Computed values

At the DFT-HSE06 level, rhombohedral S6 Sb3 Sc1 in R-3 shows a calculated band gap of 2.32 eV.